Calculated properties

r2SCAN meta-GGA predicts that CsK2NpO4 (C2/m) has a m_e* (DOS) of 0.89 mₑ, a N_c at 300 K of 2.1e+19 cm⁻³, a ΔE to next CB (same spin) of 0.21 eV, an energy separation to the opposite-spin conduction band minimum of 0.26 eV, an effective hole mass of 12 mₑ and a density of states effective mass of holes of 9.9 mₑ.

r2SCAN+rVV10 predicts that Fr3K(TeO3)2 (P-3m1, no. 164) has a m_e* (DOS) of 2.7 mₑ, a N_c at 300 K of 1.1e+20 cm⁻³, an energy separation between the two lowest conduction bands of 0.00 eV, an effective hole mass of 4.1 mₑ, a density of states effective mass of holes of 14 mₑ and a 300 K effective density of valence-band states N_V of 1.4e+21 cm⁻³.

r2SCAN+U+rVV10 gives KMnPuCl6 (P-31c) a m_e* (DOS) of 22 mₑ, a N_c at 300 K of 2.6e+21 cm⁻³, a ΔE to next CB (same spin) of 0.09 eV, a density of states effective mass of holes of 25 mₑ, a 300 K effective density of valence-band states N_V of 3.1e+21 cm⁻³ and an energy separation to the next valence band of the same spin of 0.06 eV.

r2SCAN meta-GGA gives CrFeRuSi (F-43m, no. 216) a m_e* (DOS) of 10 mₑ, a N_c at 300 K of 8.4e+20 cm⁻³, a ΔE to next CB (same spin) of 0.09 eV, an effective hole mass of 0.63 mₑ, a density of states effective mass of holes of 0.78 mₑ and a 300 K effective density of valence-band states N_V of 1.7e+19 cm⁻³.

r2SCAN+rVV10 gives C14H15NO4 (C2/c, no. 15) a m_e* (DOS) of 3.5 mₑ, a N_c at 300 K of 1.7e+20 cm⁻³, an energy separation between the two lowest conduction bands of 0.04 eV, an effective hole mass of 2.7 mₑ, a density of states effective mass of holes of 5.1 mₑ and a 300 K effective density of valence-band states N_V of 2.9e+20 cm⁻³.

r2SCAN+U predicts that MnPdO4 (P21/c, no. 14) has a m_e* (DOS) of 0.99 mₑ, a N_c at 300 K of 2.5e+19 cm⁻³, a ΔE to next CB (same spin) of 0.10 eV, an effective hole mass of 5.5 mₑ, a density of states effective mass of holes of 9.8 mₑ and a 300 K effective density of valence-band states N_V of 7.7e+20 cm⁻³.

r2SCAN+U gives MgGaVO4 (Imma, no. 74) a m_e* (DOS) of 4.9 mₑ, a N_c at 300 K of 2.7e+20 cm⁻³, a ΔE to next CB (same spin) of 0.00 eV, an effective hole mass of 5.8 mₑ, a density of states effective mass of holes of 5.5 mₑ and a 300 K effective density of valence-band states N_V of 3.2e+20 cm⁻³.

r2SCAN meta-GGA predicts that Y2SiO4S (Pbcm, no. 57) has a m_e* (DOS) of 1.0 mₑ, a N_c at 300 K of 2.6e+19 cm⁻³, an energy separation between the two lowest conduction bands of 0.10 eV, an effective hole mass of 0.88 mₑ, a density of states effective mass of holes of 3.2 mₑ and a 300 K effective density of valence-band states N_V of 1.4e+20 cm⁻³.

r2SCAN+rVV10 predicts that IBrCl2 (P-1) has a m_e* (DOS) of 1.8 mₑ, a N_c at 300 K of 6.3e+19 cm⁻³, an energy separation between the two lowest conduction bands of 0.21 eV, an effective hole mass of 2.1 mₑ, a density of states effective mass of holes of 2.8 mₑ and a 300 K effective density of valence-band states N_V of 1.2e+20 cm⁻³.

r2SCAN+rVV10 predicts that AgAl5Te8 (F-43m, no. 216) has a m_e* (DOS) of 0.10 mₑ, a N_c at 300 K of 8e+17 cm⁻³, an energy separation between the two lowest conduction bands of 0.27 eV, an effective hole mass of 0.55 mₑ, a density of states effective mass of holes of 3.6 mₑ and a 300 K effective density of valence-band states N_V of 1.7e+20 cm⁻³.

r2SCAN+U gives KFeIrO6 (C2) a m_e* (DOS) of 11 mₑ, a N_c at 300 K of 9.7e+20 cm⁻³, a ΔE to next CB (same spin) of 0.01 eV, an effective hole mass of 7.3 mₑ, a density of states effective mass of holes of 7.2 mₑ and a 300 K effective density of valence-band states N_V of 4.9e+20 cm⁻³.

r2SCAN+U+rVV10 predicts that RbTlCo2Br8 (P-1, no. 2) has a m_e* (DOS) of 8.2 mₑ, a N_c at 300 K of 5.9e+20 cm⁻³, a ΔE to next CB (same spin) of 0.00 eV, an effective hole mass of 3.6 mₑ, a density of states effective mass of holes of 5.6 mₑ and a 300 K effective density of valence-band states N_V of 3.3e+20 cm⁻³.

r2SCAN meta-GGA predicts that CsC2N5 (C2/c, no. 15) has a m_e* (DOS) of 6.6 mₑ, a N_c at 300 K of 4.3e+20 cm⁻³, an energy separation between the two lowest conduction bands of 0.17 eV, an effective hole mass of 7.8 mₑ, a density of states effective mass of holes of 9.4 mₑ and a 300 K effective density of valence-band states N_V of 7.3e+20 cm⁻³.

r2SCAN meta-GGA gives BaLu2O4 (Fd-3m) a m_e* (DOS) of 0.41 mₑ, a N_c at 300 K of 6.7e+18 cm⁻³, an energy separation between the two lowest conduction bands of 0.94 eV, an effective hole mass of 1.6 mₑ, a density of states effective mass of holes of 5.7 mₑ and a 300 K effective density of valence-band states N_V of 3.4e+20 cm⁻³.

r2SCAN+rVV10 gives C2H6KNO4S2 (P21/c, no. 14) a m_e* (DOS) of 0.66 mₑ, a N_c at 300 K of 1.3e+19 cm⁻³, an energy separation between the two lowest conduction bands of 0.43 eV, an effective hole mass of 19 mₑ, a density of states effective mass of holes of 17 mₑ and a 300 K effective density of valence-band states N_V of 1.7e+21 cm⁻³.

r2SCAN+rVV10 predicts that CsCa2Cl5 (Immm, no. 71) has a m_e* (DOS) of 0.79 mₑ, a N_c at 300 K of 1.8e+19 cm⁻³, an energy separation between the two lowest conduction bands of 0.60 eV, an effective hole mass of 8.8 mₑ, a density of states effective mass of holes of 10 mₑ and a 300 K effective density of valence-band states N_V of 8.2e+20 cm⁻³.

r2SCAN meta-GGA predicts that RbLiSiH6 (P312, no. 149) has a m_e* (DOS) of 0.48 mₑ, a N_c at 300 K of 8.4e+18 cm⁻³, an energy separation between the two lowest conduction bands of 2.07 eV, an effective hole mass of 1.7 mₑ, a density of states effective mass of holes of 2.6 mₑ and a 300 K effective density of valence-band states N_V of 1.1e+20 cm⁻³.

r2SCAN+U+rVV10 gives KSrFeBr5 (C2/c, no. 15) a m_e* (DOS) of 17 mₑ, a N_c at 300 K of 1.8e+21 cm⁻³, a ΔE to next CB (same spin) of 0.00 eV, an effective hole mass of 22 mₑ, a density of states effective mass of holes of 11 mₑ and a 300 K effective density of valence-band states N_V of 9.2e+20 cm⁻³.

r2SCAN meta-GGA gives K2BaOsO5 (Immm, no. 71) a m_e* (DOS) of 1.5 mₑ, a N_c at 300 K of 4.4e+19 cm⁻³, a ΔE to next CB (same spin) of 0.73 eV, an effective hole mass of 11 mₑ, a density of states effective mass of holes of 13 mₑ and a 300 K effective density of valence-band states N_V of 1.2e+21 cm⁻³.

r2SCAN+U gives Pb2CrF7 (P21/c, no. 14) a m_e* (DOS) of 3.7 mₑ, a N_c at 300 K of 1.8e+20 cm⁻³, a ΔE to next CB (same spin) of 0.00 eV, an energy separation to the opposite-spin conduction band minimum of 0.71 eV, an effective hole mass of 6.4 mₑ and a density of states effective mass of holes of 3.1 mₑ.

r2SCAN+rVV10 gives Rb3CeDy3Se8 (R-3m, no. 166) a m_e* (DOS) of 29 mₑ, a N_c at 300 K of 3.9e+21 cm⁻³, an energy separation between the two lowest conduction bands of 0.17 eV, an effective hole mass of 1.1 mₑ, a density of states effective mass of holes of 2.3 mₑ and a 300 K effective density of valence-band states N_V of 8.7e+19 cm⁻³.

r2SCAN+rVV10 gives TlPbI2Cl (Cmcm) a m_e* (DOS) of 0.76 mₑ, a N_c at 300 K of 1.7e+19 cm⁻³, an energy separation between the two lowest conduction bands of 0.02 eV, an effective hole mass of 0.75 mₑ, a density of states effective mass of holes of 0.89 mₑ and a 300 K effective density of valence-band states N_V of 2.1e+19 cm⁻³.

r2SCAN+rVV10 predicts that C18H12Br2S4 (P21/c, no. 14) has a m_e* (DOS) of 2.3 mₑ, a N_c at 300 K of 8.5e+19 cm⁻³, an energy separation between the two lowest conduction bands of 0.00 eV, an effective hole mass of 2.7 mₑ, a density of states effective mass of holes of 4.3 mₑ and a 300 K effective density of valence-band states N_V of 2.2e+20 cm⁻³.

r2SCAN+U gives LiUCl5 (C2/c, no. 15) a m_e* (DOS) of 21 mₑ, a N_c at 300 K of 2.4e+21 cm⁻³, a ΔE to next CB (same spin) of 0.00 eV, an energy separation to the opposite-spin conduction band minimum of 0.99 eV, an effective hole mass of 6.2 mₑ and a density of states effective mass of holes of 5.5 mₑ.

r2SCAN meta-GGA gives Ag2ZnScF7 (Imm2, no. 44) a m_e* (DOS) of 0.59 mₑ, a N_c at 300 K of 1.1e+19 cm⁻³, an energy separation between the two lowest conduction bands of 2.35 eV, an effective hole mass of 19 mₑ, a density of states effective mass of holes of 15 mₑ and a 300 K effective density of valence-band states N_V of 1.4e+21 cm⁻³.

r2SCAN meta-GGA gives Ce2Te7O17Cl2 (P2/c, no. 13) a m_e* (DOS) of 41 mₑ, a N_c at 300 K of 6.6e+21 cm⁻³, an energy separation between the two lowest conduction bands of 0.00 eV, an effective hole mass of 2.4 mₑ, a density of states effective mass of holes of 3.6 mₑ and a 300 K effective density of valence-band states N_V of 1.7e+20 cm⁻³.

r2SCAN+rVV10 predicts that C16H24Br2N4O2S2 (P-1, no. 2) has a m_e* (DOS) of 4.6 mₑ, a N_c at 300 K of 2.5e+20 cm⁻³, an energy separation between the two lowest conduction bands of 0.09 eV, an effective hole mass of 3.7 mₑ, a density of states effective mass of holes of 5.1 mₑ and a 300 K effective density of valence-band states N_V of 2.9e+20 cm⁻³.

r2SCAN meta-GGA gives AgZnAsO4 (I-4, no. 82) a m_e* (DOS) of 0.36 mₑ, a N_c at 300 K of 5.4e+18 cm⁻³, an energy separation between the two lowest conduction bands of 4.75 eV, an effective hole mass of 2.5 mₑ, a density of states effective mass of holes of 9.0 mₑ and a 300 K effective density of valence-band states N_V of 6.7e+20 cm⁻³.

r2SCAN meta-GGA predicts that K2HoWO4(PO4) (Ibca) has a m_e* (DOS) of 4.1 mₑ, a N_c at 300 K of 2.1e+20 cm⁻³, an energy separation between the two lowest conduction bands of 0.00 eV, an effective hole mass of 4.1 mₑ, a density of states effective mass of holes of 5.1 mₑ and a 300 K effective density of valence-band states N_V of 2.9e+20 cm⁻³.

r2SCAN+rVV10 gives Na2ZrCl6 (R-3, no. 148) a m_e* (DOS) of 13 mₑ, a N_c at 300 K of 1.2e+21 cm⁻³, an energy separation between the two lowest conduction bands of 0.00 eV, an effective hole mass of 1.8 mₑ, a density of states effective mass of holes of 2.2 mₑ and a 300 K effective density of valence-band states N_V of 8.3e+19 cm⁻³.

r2SCAN+U gives MnSc2UO8 (Cmmm, no. 65) a m_e* (DOS) of 2.1 mₑ, a N_c at 300 K of 7.7e+19 cm⁻³, a ΔE to next CB (same spin) of 0.12 eV, an effective hole mass of 2.5 mₑ, a density of states effective mass of holes of 2.5 mₑ and a 300 K effective density of valence-band states N_V of 9.9e+19 cm⁻³.

r2SCAN meta-GGA gives SnW2O8 (P2/c, no. 13) a m_e* (DOS) of 0.89 mₑ, a N_c at 300 K of 2.1e+19 cm⁻³, an energy separation between the two lowest conduction bands of 0.57 eV, an effective hole mass of 7.0 mₑ, a density of states effective mass of holes of 11 mₑ and a 300 K effective density of valence-band states N_V of 9.1e+20 cm⁻³.